Crystal  Space group  System  Functional  Remark  Binding energy to the dislocation (positive = attractive) at a Fermi level 0.51 eV above the VBM [eV]  Binding energy to the dislocation (positive = attractive) at a Fermi level 2.07 eV above the VBM [eV]
silicon carbide (SiC)  P6_3mc, hexagonal  C on Si's site at the Si core of the basal 90° Shockley partial, 4H polytype, Burgers vector 1/3⟨1-100⟩, line along ⟨11-20⟩, glide plane (0001), core structure: glide set, with the single-period reconstruction, one defect per 12.3 Å of line  DFT-r2SCAN  this method missed its lab check in Si  2.11  1.20